At the GW (G₀W₀@r2SCAN) level, triclinic C₂₀H₁₇ClN₂O₄ (space group P1) shows a calculated smallest direct gap of 5.652 eV.
According to vdW-DF-cx, tetragonal CsRb₂PO₄ (space group I4̄2m) has a calculated smallest direct gap of 3.824 eV.
According to HSE06, monoclinic NaSnF₂I (space group P2₁/m) has a calculated smallest direct gap of 3.899 eV and a mh* (harmonic average over directions) of 1.320 mₑ.
At the optB88-vdW level, Cu2HgSiS2TeSe (space group P1) (-4.5% biaxial strain in the (001) plane) shows a calculated smallest direct gap of 0.713 eV.
At the SCAN0 level, SiSn (space group F-43m) (+0.75% biaxial strain in the (111) plane) shows a calculated smallest direct gap of 2.163 eV, an E(ε) − E(0) of 1.568 meV atom⁻¹ and a mean in-plane normal stress in the tension-positive convention of 1.252 GPa.
According to DD-r2SCANH, orthorhombic Zn₂PN₃ (space group Cmc2₁) (under uniaxial strain of -1.2% in the [100] direction) has a calculated smallest direct gap of 5.472 eV.
According to HSE06, tetragonal Ag₆GeSO₈ (space group I4₁/amd) ((001)-plane biaxial strain: -1%) has a calculated smallest direct gap of 0.822 eV.
According to RS-DDH, tetragonal Rb₂TeCl₄Br₂ (space group I4/mmm) has a calculated smallest direct gap of 4.234 eV.